Computed values

Task: estimate the PET-MAD-S 1.6 (machine-learned potential) result for trigonal Al2GaP2As (space group P3m1).
Answer: energy of formation -0.6 eV per atom